ScSbSe3 (R3m) was studied in DD-RSH-CAM with spin-orbit coupling, where its calculated band gap equals 1.04 eV.
Within HSE, the lutetium yttrium carbide Lu2Y2C3 (C2) is found to have a calculated band gap of 1.12 eV.
Within HSE, the yttrium silver aluminum oxide Y23AgAl8O48 (Pm) is found to have a calculated band gap of 1.72 eV.
Within r2SCANh, the lutetium bismuth rhodium oxide Lu15Bi16RhO48 (R3) is found to have a calculated band gap of 3.28 eV.
Ba6In2O10 (I4/m) was studied in an optimally tuned hybrid with spin-orbit coupling, where its calculated band gap equals 5.36 eV.
Within r²SCAN, AlMgCaPN4 (P3_1) is found to have a calculated band gap of 3.74 eV.
Ti2Ba2Si3O12 (P2_13) was studied in HSE, where its calculated band gap equals 4.79 eV.
Within HSE, Ag2Pt3HfSe6 (P-3m1) is found to have a calculated band gap of 0.18 eV.
In the lab, InS (orthorhombic, Pnnm) shows a band gap of 1.9 eV. the indium sulfide InS (C2/m) was studied in rev-vdW-DF2, where its calculated band gap equals 0.69 eV.
NbTa2Sb5O16 (P-1) was studied in r²SCAN, where its calculated band gap equals 2.65 eV.
MgCs2GeTe2Se2 (C2/c) was studied in HSE06+D3, where its calculated band gap equals 2.32 eV.
the sodium lithium molybdenum selenide Na3LiMo6Se8 (P1) was studied in HSE, where its calculated band gap equals 1.91 eV.